1. RbHg2PBr2 (P-4m2): r2SCAN electronic permittivity by r2SCAN 5.63
2. KBa2NbS4F2 (P-1): r2SCAN electronic permittivity by r2SCAN 3.56
3. ilmenite-type MgGeO3: r2SCAN electronic permittivity by r2SCAN 3.38
4. LaTiTaO6 (P321): r2SCAN electronic permittivity by r2SCAN 5.00
5. BiBr3 (C2/m): r2SCAN electronic permittivity by r2SCAN 4.56
6. NaBaP (P-62m): r2SCAN electronic permittivity by r2SCAN 7.31
7. paraelectric BaAl2O4: r2SCAN electronic permittivity by r2SCAN 2.85
8. Cu3NbSe4 (I-42m): r2SCAN electronic permittivity by r2SCAN 15.42
9. A-type La2O3: r2SCAN electronic permittivity by r2SCAN 4.45; vs experimental value: electronic permittivity 4 (refractive index squared)
10. BaZnF4 (I41/a): r2SCAN electronic permittivity by r2SCAN 2.25
11. BaMgSi (Pnma): r2SCAN electronic permittivity by r2SCAN 20.54
12. PbO (P213): r2SCAN electronic permittivity by r2SCAN 6.14